When the etch step *Hf + *OH + HF(g) + HF(g) → *Hf-F + HF(g) + H2O(g) (HF turning OH into H2O, with a second HF as the proton's relay) on hydroxyl-terminated m-HfO2(-111) with 2.3 terminal and 2.3 bridging OH groups per nm² (1.31 nm² supercell) is calculated with RPBE//r2SCAN+rVV10 (remark: not checked against measurements; a better way to the gas may need less), the energy to desorb both gaseous products is 1.09 eV.
When the etch step *Sr + *OH + HF(g) + HF(g) → *Sr-F + HF(g) + H2O(g) (HF turning OH into H2O, with a second HF as the proton's relay, with its F going to Sr) on hydroxylated tetragonal SrTiO3(001), SrO-ended, with 3.3 OH that bridge two Sr and 3.3 lattice OH per nm² (1.21 nm² cell) is calculated with HSE06-D3(BJ)//r2SCAN+rVV10 (remark: not checked against measurements; a better way to the gas may need less; other bonds change too; the surface is metastable, as it has a lower form), the energy to desorb both gaseous products is 2.82 eV.